formula	space group	method	nearest-neighbour bond length d(V–Co) [Å]	distance between nearest cobalt atoms [Å]
intermetallic V₃Co₇	C2/m	DFT-r2SCAN	2.39	2.47